We ran DFT-PBE on In3AlGa2P3As3 (space group #157) and found that its lattice constant a is 7.126 Å, its c lattice constant is 6.823 Å, its calculated density is 4.586 g cm⁻³, its average nearest-neighbor distance is 2.503 Å and its shortest interatomic distance is 2.469 Å. When MoSeS (molybdenum sulfide selenide) (space group #164) is calculated with PBE+D3(BJ), the lattice constant a is 3.212 Å, the c lattice constant is 12.41 Å, the calculated density is 6.200 g cm⁻³, the average nearest-neighbor distance is 2.444 Å and the mean layer spacing is 6.205 Å. When a (100)-oriented film of LaCoSi (with a thickness of about 8 Å, orientation given in the ordered crystal's own axes) is calculated with DFT-PBEsol, the lattice constant a is 3.994 Å, the lattice parameter b is 7.178 Å, the average nearest-neighbor distance is 2.437 Å and the out-of-plane distance between the outermost atoms is 6.333 Å. We ran DFT-PBEsol on TiTaCo2Si2 (space group #31) and found that its lattice constant a is 3.637 Å, its lattice parameter b is 6.107 Å, its c lattice constant is 6.891 Å, its calculated density is 8.740 g cm⁻³, its average nearest-neighbor distance is 2.367 Å and its shortest interatomic distance is 2.254 Å.